Simulation summary

Task: estimate the r2SCAN+rVV10 result for perovskite CaTiO3 ((111) film at +2% biaxial strain, space group Pc, pseudocubic axes a ≤ b ≤ c) (remark: not checked against measurements; the cell is polar, so this may be a frozen ferroelectric's response).
Answer: ionic contribution to the polarization based on formal charges 13.5 μC/cm²

Task: estimate the DFT (LDA) result for perovskite SrTiO3 with 1 Sr replaced by La and 1 Ti by Al in a supercell of 4 formula units (lowest arrangement found, (110) film clamped to the lattice of SrRuO3, space group P1, pseudocubic axes a ≤ b) (remark: not checked against measurements; functionals disagree on how polar it is; for one orientation of the dopants; the cell is polar, so this may be a frozen ferroelectric's response; omits the quantum motion that keeps real SrTiO3 non-polar; includes local shifts around the defects).
Answer: ionic contribution to the polarization based on formal charges 1.9 μC/cm²

Q: What does DFT (LDA) give for rutile TiO2 with 1 Hf for Ti in 8 formula units ((110) film clamped to the lattice of IrO2, space group Cm, the ideal rutile cell's axes a ≤ b) (remark: not checked against measurements; functionals give different space groups; for one orientation of the dopants; the cell is polar, so this may be a frozen ferroelectric's response; undoped rutile TiO2 comes out much too soft; includes local shifts around the defects)?
A: The ionic contribution to the polarization based on formal charges is 25.9 μC/cm².

Q: What does DFT-PBEsol give for a (001) superlattice of perovskite SrTiO3 and CaHfO3 (1 and 1 cation planes in turn, stress-free, space group Pc, pseudocubic axes a ≤ b) (remark: not checked against measurements; the cell is polar, so this may be a frozen ferroelectric's response; omits the quantum motion that keeps real SrTiO3 non-polar)?
A: The ionic contribution to the polarization based on formal charges is 19.0 μC/cm².

Task: estimate the DFT-PBEsol result for oxygen-deficient Al-doped rutile TiO2 (2 Ti-site Al and 1 O vacancy in 8 f.u.) (lowest-energy configuration found, (101) film strained 50% of the way to the SnO2 lattice, space group P1, ideal rutile axes) (remark: not checked against measurements; the cell is polar, so this may be a frozen ferroelectric's response; undoped rutile TiO2 comes out much too soft; includes local shifts around the defects).
Answer: ionic contribution to the polarization based on formal charges 17.8 μC/cm²

Q: What does DFT (LDA) give for rutile-structured TiO2 ((110) film strained to 25% of the lattice mismatch with IrO2, space group P42/mnm, ideal rutile axes with a ≤ b) (remark: not checked against measurements; functionals disagree on whether it's polar; undoped rutile TiO2 comes out much too soft)?
A: The ionic contribution to the polarization based on formal charges is 0.0 μC/cm².

Q: What does DFT-PBEsol give for Ruddlesden-Popper Sr5Ti4O13 ((001) film clamped to the lattice of SrRuO3, space group Cc, the ideal Ruddlesden-Popper cell's axes a ≤ b) (remark: not checked against measurements; functionals disagree on whether it's polar; the cell is polar, so this may be a frozen ferroelectric's response; its symmetry isn't settled)?
A: The ionic contribution to the polarization based on formal charges is 6.4 μC/cm².

Task: estimate the r2SCAN+rVV10 result for perovskite SrTiO3 with 1 Ga substituting for Ti and 1 H interstitial per 8 formula units (most stable configuration found, stress-free, Pm symmetry, pseudocubic setting (a ≤ b ≤ c)) (remark: not checked against measurements; functionals disagree on whether it's polar; the cell is polar, so this may be a frozen ferroelectric's response; its symmetry isn't settled; omits the quantum motion that keeps real SrTiO3 non-polar; includes local shifts around the defects).
Answer: ionic contribution to the polarization based on formal charges 9.9 μC/cm²

Task: estimate the r2SCAN+rVV10 result for perovskite SrTiO3 with 2 N substituting for O and 1 O vacancy per 8 formula units (most stable configuration found, stress-free, Pm symmetry, pseudocubic setting (a ≤ b ≤ c)) (remark: not checked against measurements; functionals disagree on whether it's polar; the cell is polar, so this may be a frozen ferroelectric's response; omits the quantum motion that keeps real SrTiO3 non-polar; includes local shifts around the defects).
Answer: ionic contribution to the polarization based on formal charges 7.7 μC/cm²

Q: What does DFT (LDA) give for anatase TiO2:Dy (2 Dy replacing Ti, 1 O vacancy, 16-formula-unit cell) (lowest-energy configuration found, zero stress, space group Pm, axes of the ideal anatase cell with a ≤ b) (remark: not checked against measurements; the anatase cell is probably only metastable; functionals disagree on whether it's polar; the cell is polar, so this may be a frozen ferroelectric's response; includes local shifts around the defects)?
A: The ionic contribution to the polarization based on formal charges is 2.1 μC/cm².

Task: estimate the DFT-PBEsol result for oxygen-deficient Gd-doped rutile TiO2 (2 Ti-site Gd and 1 O vacancy in 12 f.u.) (lowest-energy configuration found, relaxed to zero stress, space group P1, parent rutile axes with a ≤ b) (remark: not checked against measurements; the rutile cell is partly reconstructed; the rutile cell can't hold a distortion that may lower it; the cell is polar, so this may be a frozen ferroelectric's response; undoped rutile TiO2 comes out much too soft; includes local shifts around the defects).
Answer: ionic contribution to the polarization based on formal charges 12.6 μC/cm²

Q: What does DFT (LDA) give for Ca-doped BaZrO3 perovskite (1 Ca replacing Ba per 8 f.u.) (stress-free, space group Pm, pseudocubic axes a ≤ b ≤ c) (remark: not checked against measurements; the cell is polar, so this may be a frozen ferroelectric's response; includes local shifts around the defects)?
A: The ionic contribution to the polarization based on formal charges is 10.0 μC/cm².

Task: estimate the r2SCAN+rVV10 result for rutile-phase TiO2 containing 1 Al and 1 Ta in place of Ti atoms per 8 formula units (epitaxial (110) film at a biaxial strain of 0%, most stable of the arrangements tested, Cm phase, in the ideal rutile frame with a ≤ b) (remark: not checked against measurements; for one orientation of the dopants; the cell is polar, so this may be a frozen ferroelectric's response; undoped rutile TiO2 comes out much too soft; includes local shifts around the defects).
Answer: ionic contribution to the polarization based on formal charges 6.6 μC/cm²

Task: estimate the DFT (LDA) result for perovskite-type SrTiO3 (C2/m film in (110) orientation, strained -0.5% along both in-plane directions, a ≤ b in the pseudocubic basis) (remark: not checked against measurements; functionals disagree on whether it's polar; omits the quantum motion that keeps real SrTiO3 non-polar).
Answer: ionic contribution to the polarization based on formal charges 0.0 μC/cm²

Q: What does r2SCAN+rVV10 give for perovskite SrTiO3 with 1 Ti substituting for Sr and 1 Sr vacancy per 8 formula units (stress-free P1 cell, most stable ordering found, pseudocubic frame with a ≤ b ≤ c) (remark: not checked against measurements; functionals give different space groups; the cell is polar, so this may be a frozen ferroelectric's response; omits the quantum motion that keeps real SrTiO3 non-polar; includes local shifts around the defects)?
A: The ionic contribution to the polarization based on formal charges is 46.4 μC/cm².

Q: What does DFT-PBEsol give for perovskite BaTiO3 with 1 Si for Ti in 8 formula units (stress-free, space group Cm, pseudocubic axes a ≤ b ≤ c) (remark: not checked against measurements; functionals give different space groups; the cell is polar, so this may be a frozen ferroelectric's response; includes local shifts around the defects)?
A: The ionic contribution to the polarization based on formal charges is 24.6 μC/cm².

Task: estimate the r2SCAN+rVV10 result for Ca-doped SrZrO3 perovskite (4 Ca replacing Sr per 8 f.u.) (single SQS cell, stress σ = 0, SG Pm, pseudocubic setting with a ≤ b ≤ c) (remark: not checked against measurements; the perovskite cell's tilts and polarity may come from its cation order; the cell is polar, so this may be a frozen ferroelectric's response; includes local shifts around the defects).
Answer: ionic contribution to the polarization based on formal charges 2.0 μC/cm²

Task: estimate the DFT-PBEsol result for rutile TiO2 with 1 Be for Ti and 2 interstitial H in 16 formula units (lowest arrangement found, stress-free, space group P1, the ideal rutile cell's axes a ≤ b) (remark: not checked against measurements; the rutile cell is partly reconstructed; the rutile cell can't hold a distortion that may lower it; the cell is polar, so this may be a frozen ferroelectric's response; undoped rutile TiO2 comes out much too soft; includes local shifts around the defects).
Answer: ionic contribution to the polarization based on formal charges 15.2 μC/cm²

Q: What does DFT-PBEsol give for Sn-doped BaTiO3 perovskite (4 Sn replacing Ti per 8 f.u.) (unstressed Cc phase, one quasi-random configuration, a ≤ b ≤ c in the pseudocubic frame) (remark: not checked against measurements; the cell is polar, so this may be a frozen ferroelectric's response; includes local shifts around the defects)?
A: The ionic contribution to the polarization based on formal charges is 9.1 μC/cm².

Q: What does DFT-PBEsol give for a (111) superlattice composed of the perovskites SrTiO3 and CaZrO3 (3 and 1 cation planes in turn, stress-free, space group R3, pseudocubic axes a ≤ b ≤ c) (remark: not checked against measurements; the cell is polar, so this may be a frozen ferroelectric's response; omits the quantum motion that keeps real SrTiO3 non-polar)?
A: The ionic contribution to the polarization based on formal charges is 23.0 μC/cm².

Q: What does DFT (LDA) give for rutile TiO2 with 2 Sc for Ti and 1 O vacancy in 16 formula units (lowest arrangement found, stress-free, space group P1, the ideal rutile cell's axes a ≤ b) (remark: not checked against measurements; the rutile cell can't hold a distortion that may lower it; the cell is polar, so this may be a frozen ferroelectric's response; undoped rutile TiO2 comes out much too soft; includes local shifts around the defects)?
A: The ionic contribution to the polarization based on formal charges is 6.6 μC/cm².

Q: What does DFT (LDA) give for Zr-doped SrTiO3 perovskite (1 Zr replacing Ti per 4 f.u.) (film orientation: (110), biaxial strain: +2%, SG: P1, axes: pseudocubic, a ≤ b) (remark: not checked against measurements; for one orientation of the dopants; the cell is polar, so this may be a frozen ferroelectric's response; omits the quantum motion that keeps real SrTiO3 non-polar; includes local shifts around the defects)?
A: The ionic contribution to the polarization based on formal charges is 14.6 μC/cm².

Q: What does DFT-PBEsol give for perovskite-type KTaO3 (P4mm film in (001) orientation, strained -2% along both in-plane directions, a ≤ b in the pseudocubic basis) (remark: not checked against measurements; the cell is polar, so this may be a frozen ferroelectric's response; the soft mode is very sensitive to the pseudopotentials)?
A: The ionic contribution to the polarization based on formal charges is 19.5 μC/cm².

Q: What does DFT-PBEsol give for perovskite SrHfO3 with 1 Sr replaced by La and 1 O by N in a supercell of 8 formula units (most stable configuration found, stress-free, Pm symmetry, pseudocubic setting (a ≤ b ≤ c)) (remark: not checked against measurements; the cell is polar, so this may be a frozen ferroelectric's response; includes local shifts around the defects)?
A: The ionic contribution to the polarization based on formal charges is 1.4 μC/cm².